Calculated properties

According to DFT (r2SCAN), nickel zinc antimonide (Ni5Zn2Sb) [No. 139] has an incompressibility of 177 GPa.